We ran DFT (r2SCAN) on a free-standing 1.7 nm thick (001) film of TiSi2 (Fddd) (with a the shortest axis and c the longest, 8 atomic layers, with 5.1 N atoms/nm² adsorbed in an ordered layer on the top face) (remark: magnetic here, unlike the bulk, perhaps spuriously) and found that its relaxed interlayer distance between layers 1 and 2 from the top is 2.152 Å, its relaxed interlayer distance between layers 2 and 3 from the top is 2.139 Å and its relaxed interlayer distance between layers 3 and 4 from the top is 2.129 Å.
We ran DFT (r2SCAN) on a free-standing 3.11 nm thick (111) film of Ir (Fm-3m) (14 atomic layers, with 7.8 H atoms/nm² adsorbed in an ordered layer on the top face) and found that its relaxed interlayer distance between layers 1 and 2 from the top is 2.192 Å, its relaxed interlayer distance between layers 2 and 3 from the top is 2.226 Å and its relaxed interlayer distance between layers 3 and 4 from the top is 2.228 Å.
We ran DFT (r2SCAN) on a free-standing 1.84 nm thick (110) film of CuAl2 (I4/mcm) (17 atomic layers, both faces Al-terminated and cut 1.35 Å above the next Al layer, with 4.9 H atoms/nm² adsorbed in an ordered layer on the top face) and found that its relaxed interlayer distance between layers 1 and 2 from the top is 1.411 Å, its relaxed interlayer distance between layers 2 and 3 from the top is 0.688 Å and its relaxed interlayer distance between layers 3 and 4 from the top is 0.805 Å.
When a free-standing 1.12 nm thick (10-10) film of Pd2Si (P-62m) (14 atomic layers, both faces Pd-terminated and cut 0.34 Å above the next Si layer) is calculated with DFT (r2SCAN), the relaxed interlayer distance between layers 1 and 2 from the top is 0.255 Å, the relaxed interlayer distance between layers 2 and 3 from the top is 0.197 Å and the relaxed interlayer distance between layers 3 and 4 from the top is 1.536 Å.